First-principles data

O vacancy with added H near the amorphous ZrO2/amorphous Al2O3 interface (5.2 Å into the a-Al2O3 from interface 1) was studied in DFT (r2SCAN) (remark: one site in one model; the glass itself may hold the carrier; includes a wider rearrangement of the stack; its depth differs with its charge; the same calculation in HSE06 missed its lab check), where its (+1/-1) charge transition level above the VBM of amorphous ZrO2 equals 3.63 eV.